{"formula": "CH₂NCH₂ on Si-terminated NiSi₂(111) with 7.8 O atoms per nm² preadsorbed", "case": "A = 1.15 nm²", "xc": "rev-vdW-DF2", "remark": "the surface itself rearranges; the layer rearranges into a lower form than its reference; an adsorbed state may be short-lived; the layer has a lower arrangement that the search missed; the search may have missed a lower arrangement of the layer; may include a further rebuilding of the surface", "d_min(C–Si), adsorbate C to surface Si [Å]": 1.95, "d_min(N–Si), adsorbate N to surface Si [Å]": 1.75, "carbon–hydrogen bond length in the adsorbate [Å]": 1.10, "d_max(C-N) within the adsorbate [Å]": 1.46}
{"formula": "aniline adsorbed on bare Si(111), with adatoms and rest atoms (2×2)", "case": "adsorbed without dissociation, 0.65/nm²", "xc": "r2SCAN+rVV10", "d_min(C_ads-Si_surf) [Å]": 2.01, "largest change in C-C bond length on adsorption [Å]": 0.101, "largest change in carbon-hydrogen bond length on adsorption [Å]": 0.013}